Calculated properties

| compound | system | method | effective coordination number around O | mean bond length of oxygen atoms [angstrom] |
|---|---|---|---|---|
| vacancy-compensated Zr-doped zinc-blende Zn$_{0.67}$Mg$_{0.33}$O (Zr on 4.17% and vacancies on 4.17% of cation sites) | stress-free, one quasi-random Zn28Mg16Zr2O48 cell | r2SCAN+rVV10 | 3.8 | 1.967 |